[PBE+U] Rb2KCrF7 (P4/mbm): maximum local spin moment = 2.000 μB